Simulation summary

* γ-InSe: HSE06@PBE calculated min. direct gap 0.860 eV; vs experimental value: smallest direct gap = 1.35 eV (rhombohedral)
* La₃O₈Re (Cmcm, no. 63): WC calculated min. direct gap 1.913 eV